Mo* on Mo(321) in the presence of 16.2 preadsorbed O* per nm², 1.11 nm² surface supercell | RPBE//rev-vdW-DF2 (remark: the same calculation in rev-vdW-DF2 missed its lab check on clean surfaces) | formation energy (against Mo(s)): 1.25 eV | change in adsorption energy from the clean surface (positive if weaker): 0.76 eV
In-Ga-Zn oxide (amorphous, 3:1:1 metal atomic ratio), O atom (bonded to 1 In, 1 Ga and 2 Zn; 3.34 Å from the defect) at an O vacancy (charge +2; the missing O was bonded to 2 In and 2 Zn; nearest metals In at 2.0 Å, In at 2.2 Å, Zn at 2.6 Å, Zn at 2.9 Å and Zn at 3.1 Å) | LAK on r2SCAN geometries (remark: such values missed their lab check; a learned potential made the glass; includes a lasting rearrangement of the glass) | quadrupole coupling C_Q of ¹⁷O: -1.91 MHz
Ga-Lu co-doped wurtzite AlN with 4.17% Ga and 4.17% Lu on the cation sites, zero external stress, single Al44Ga2Lu2N48 SQS cell, lowest-lying free (unconstrained) switching path found, 48-f.u. cell | DFT-LDA (remark: not checked against measurements) | switching barrier: 89.7 meV per formula unit
Si GB diffusion in fcc Ir (along the Σ3(112)[1-10] STGB) | RPBE (remark: the same calculation in r2SCAN missed its lab check) | energy of the substitutional Si above the most stable state of Si there: 0.00 eV | energy of the pair of substitutional Si and a vacancy on Ir sites above the most stable state of Si there: 1.29 eV | energy of the Si interstitial or interstitialcy above the most stable state of Si there: 0.61 eV
amorphous Si3N4 surface terminated with 4.3 NH2 and 4.3 NH groups per nm², band of the bend of NH bonded to Hf and two Si (the lower in wavenumber of 2 such; one mode per cell) at the reacting site after the step N-H* + Hf(NMe2)4 → N-Hf(NMe2)3* + HNMe2, 1.2 nm² supercell | DFT (PBEsol) (remark: such values missed their lab check in r2SCAN+rVV10; one small patch, and a learned potential made the glass; the product may have lower forms) | harmonic wavenumber: 946 cm-1
trigonal tellurium, Ta at an interstitial site (Ta_{i}) | DD-RSH-CAM (remark: an unsure finite-size correction; a lower state may be missing; spin-orbit coupling matters here, and is left out; less sure for a partly filled d or f shell; a charge may not be stable; this method missed its lab check) | transition level below conduction band (+3/+2): 0.39 eV | transition level below conduction band (+2/+1): 0.13 eV | transition level below conduction band (+1/0): 0.09 eV
rutile GeO2 [P42/mnm], As on Ge's site next to a vacancy of O, charge 0, spin 1/2, about Cs symmetry, nucleus: O with 3 Ge at 1.85 to 1.94 Å, 1.94 Å from the atom with the most spin | DD-PBE0 on HSE06 geometries (remark: this charge is never the stable one) | isotropic ¹⁷O hyperfine coupling a: -75.5 MHz | axial ¹⁷O hyperfine coupling b (A∥ = a + 2b): -10.6 MHz | quadrupole coupling eQVzz/h of ¹⁷O: 7.71 MHz | net spin on the atom (in its Voronoi cell): 0.069 electrons
BN [F-43m], C on B's site next to a vacancy of B, charge +1, spin 3/2, about Cs symmetry, nucleus: N with 3 B at 1.53 Å, with the most spin | HSE06 hybrid DFT | isotropic ¹⁴N hyperfine coupling a: 15.7 MHz | axial ¹⁴N hyperfine coupling b (A∥ = a + 2b): 12.1 MHz | quadrupole coupling eQVzz/h of ¹⁴N: 2.96 MHz | field-gradient asymmetry η: 0.00 | net spin on the atom (in its Voronoi cell): 0.692 electrons | net s spin on the atom (in its PAW sphere): 0.026 electrons
isolated Ni_ad on Cl:Si(100)-(2×1) (one Si–Cl bond per dimer atom) | DFT (PBEsol) (remark: the same calculation in r2SCAN+rVV10 missed its lab check on barriers; the adatom is metastable, as it's lower once it enters or rearranges the surface; it may sink or react before it hops; it lies within the top layers, so is no ordinary adatom; the saddle lies beneath the surface) | hopping diffusion barrier in the easiest direction: 0.797 eV
bare Al(111), ordered monolayer of the alkyne C8H6 (R-C≡CH → RCC* + ½ H2, R = phenyl), 4.84 molecules per nm², 2 per cell | r2SCAN+rVV10 on rev-vdW-DF2 geometries (remark: not checked against measurements) | work function of the uncoated surface: 4.16 eV
amorphous In-Ga-Zn oxide (In:Ga:Zn = 1:1:2), O atom (bonded to 1 In, 1 Ga and 1 Zn; 3.90 Å from the defect) at interstitial H (charge -1; as H on metal; nearest metals Zn at 1.8 Å, Zn at 1.8 Å, Zn at 2.5 Å, Zn at 2.7 Å and In at 3.0 Å) | r2SCAN meta-GGA (remark: not checked against measurements; a learned potential made the glass; usually not the lowest form at this charge; without the cell's charged background, about 0.2 eV higher per unit of positive charge; with the core hole its sign may differ) | initial-state O 1s binding-energy shift (relative to its element's mean in the defect-free film): 0.03 eV | initial-state O 1s binding-energy shift (relative to the same atom without the defect): -0.07 eV
m-hafnium dioxide, W–Zr defect pair (WHf–ZrHf), charge +1, spin 1/2, about C1 symmetry, nucleus: O with 1 W at 2.09 Å and 3 Hf at 2.19 to 2.31 Å, 2.09 Å from the atom with the most spin | DD-PBE0 on HSE06 geometries | isotropic ¹⁷O hyperfine coupling a: 0.24 MHz | axial ¹⁷O hyperfine coupling b (A∥ = a + 2b): -5.75 MHz | quadrupole coupling eQVzz/h of ¹⁷O: -2.73 MHz | net spin on the atom (in its Voronoi cell): 0.041 electrons
surface step Al(C2H5)(CH3)* → Al(C2H5)* + CH3* on Al-terminated ZrAl3(110) with the D0₂₃ structure | harmonic transition-state theory on r2SCAN+rVV10//rev-vdW-DF2 (remark: the same calculation in rev-vdW-DF2 missed its lab check on barriers) | log10 of the forward rate constant in s⁻¹ (200 °C): 12.4 | log10 of the forward rate constant in s⁻¹ (300 °C): 12.4 | log10 of the forward rate constant in s⁻¹ (400 °C): 12.3 | log10 of the backward rate constant in s⁻¹ (300 °C, per site at unit coverages): 10.3
(100)-oriented Si0.5Ge0.5 (2×1 reconstruction, starting termination of one H per dimer atom, subsequent HF uptake of 3.3 nm⁻²), recoil ejection of SiHF from the surface, center-of-mass impulse on SiHF along the outward normal, with its Si atom 3.13 Å below the highest atom and 2 Si-Ge bonds to the substrate, cell area 1.22 nm², T = 0 K | r2SCAN meta-GGA (remark: Bader's method divides the host's own bonds unreliably) | Bader charge of the kicked Si (before the kick): 1.67 e | mean Bader charge of the Ge bonded to it (before the kick): -0.23 e
α-quartz SiO2(0001) with a silanol number of 9.7 OH/nm² (all geminal), etch step (*O)2SiCl2 + HCl(g) → (*O)SiCl3 + *OH (HCl breaking the Si-O back bond), 1.44 nm² supercell | HSE06-D3(BJ)//r2SCAN+rVV10 (remark: not checked against measurements) | adsorption energy before reaction (negative if bound): -0.27 eV | reaction energy (from the separated reactants to the product): 0.90 eV | reaction energy (from the separated reactants to the product, at the best site found): 0.22 eV
decomposition of chemisorbed or physisorbed CH3CH2CCH to surface-bound CH3CH2CC and H on Co/Si-terminated CoSi2(110) | r2SCAN+rVV10//rev-vdW-DF2 (remark: the same calculation in rev-vdW-DF2 missed its lab check) | activation barrier from the adsorbed reactant: 1.88 eV | energy of the transition state relative to the gas-phase reactant: -1.10 eV